## WTe3Se8 in R-3m, at 4 GPa
rev-vdW-DF2 results
lowest optical-branch frequency at the BZ center (negative for an imaginary mode): 45.71 1/cm